Computed values

compound; space group; system; theory; remark; result
rhombohedral TiTaC2; R-3m; -1.5% (0001) biaxial strain; PET-OMat-S (machine-learned potential); -; "E_strained − E_unstrained 8.404 meV/atom; average in-plane stress (tensile positive) -8.437 GPa"
rhombohedral CrFeCo4Ge2; R-3m; ε_biax = +2% in the (0001) plane, all other strains zero; DFT-PBEsol; doubtful; E_strained − E_unstrained 13.74 meV/atom
tetragonal SnZr2CGe2; I-4m2; -3% (001) biaxial strain; DFT-PBE; doubtful; E_strained − E_unstrained 8.331 meV/atom
trigonal KMgNiO6I; P312; +2.4% (0001) biaxial strain; CHGNet 0.3.0+D3(BJ) (machine-learned potential); -; "E_strained − E_unstrained 9.704 meV/atom; average in-plane stress (tensile positive) 4.127 GPa"
monoclinic Ge6SeTe5; Cm; -2% (001) biaxial strain; DFT (LDA); -; "E_strained − E_unstrained 4.553 meV/atom; average in-plane stress (tensile positive) -1.233 GPa"
tetragonal ordered Sn0.25Ge0.75; P-4m2; ε_biax = +2% in the (100) plane, all other strains zero; GFN1-xTB (tight binding); -; "E_strained − E_unstrained 9.720 meV/atom; average in-plane stress (tensile positive) 2.811 GPa"
orthorhombic GeSi2O6; C222; -1.6% (001) biaxial strain; PET-MAD-S 1.6 (machine-learned potential); -; "E_strained − E_unstrained 2.821 meV/atom; average in-plane stress (tensile positive) -1.927 GPa"
BaAuInAs2; P3m1; +1.5% uniaxial strain along [0001]; optB88-vdW; -; "E_strained − E_unstrained 1.180 meV/atom; uniaxial normal stress (compression negative) 0.869 GPa"
tetragonal ordered Ge0.25Si0.75; P-4m2; -4.5% (001) biaxial strain; GFN1-xTB (tight binding); -; "E_strained − E_unstrained 39.19 meV/atom; average in-plane stress (tensile positive) -6.524 GPa"
tetragonal ThGa2; I41/amd; -0.8% (001) biaxial strain; DFT-r2SCAN; -; "E_strained − E_unstrained 1.539 meV/atom; average in-plane stress (tensile positive) -1.390 GPa"
tetragonal Sn3Se2Te; I4/mmm; +1% (100) biaxial strain; DFT-PBEsol; -; "E_strained − E_unstrained 1.566 meV/atom; average in-plane stress (tensile positive) 0.807 GPa"
hexagonal TiMoN2; P-6; under uniaxial strain of +2% in the [11-20] direction; PET-OMat-S (machine-learned potential); -; "E_strained − E_unstrained 4.012 meV/atom; uniaxial normal stress (compression negative) 6.111 GPa"
trigonal Te; P3121; +1.6% biaxial strain in the (0001) plane; r2SCAN+D3(BJ)-ATM; -; "E_strained − E_unstrained 1.157 meV/atom; average in-plane stress (tensile positive) 0.317 GPa"
orthorhombic ordered Mg0.5Zn0.5O; Cmmm; -1.6% (001) biaxial strain; DFT-r2SCAN; -; "E_strained − E_unstrained 2.540 meV/atom; average in-plane stress (tensile positive) -1.989 GPa"
rock-salt GeSe; Fm-3m; -1.5% biaxial strain in the (001) plane; revPBE; -; "E_strained − E_unstrained 5.879 meV/atom; average in-plane stress (tensile positive) -2.596 GPa"
rhombohedral CdZnAsI; R3m; -1% (0001) biaxial strain; PET-OMAD-S (machine-learned potential); -; "E_strained − E_unstrained 1.885 meV/atom; average in-plane stress (tensile positive) -1.031 GPa"